{"formula": "TiSi2", "sg": "Cmcm", "case": "C49 structure, axes a < c < b, in shear on (001) along [100], other stresses relaxed", "xc": "DFT (r2SCAN)", "remark": "past the first instability in r2SCAN", "length of the most stretched Si–Si bond at 17.5% shear strain [angstrom]": 2.793, "length of the most stretched Si–Si bond at 21% shear strain [angstrom]": 2.866, "length of the most stretched Si–Si bond at 24.5% shear strain [angstrom]": 2.941, "length of the most stretched Si–Si bond at 28% shear strain [angstrom]": 3.018}
{"formula": "WSi₂", "sg": "I4/mmm", "case": "C11b structure, uniaxial tension along [111], all other stress components relaxed", "xc": "DFT (r2SCAN)", "length of the most stretched Si–Si bond at 0% tensile strain [angstrom]": 2.628, "length of the most stretched Si–Si bond at 1% tensile strain [angstrom]": 2.651, "length of the most stretched Si–Si bond at 2.5% tensile strain [angstrom]": 2.687, "length of the most stretched Si–Si bond at 5% tensile strain [angstrom]": 2.749, "length of the most stretched Si–Si bond at 7.5% tensile strain [angstrom]": 2.808, "length of the most stretched Si–Si bond at 10% tensile strain [angstrom]": 2.861}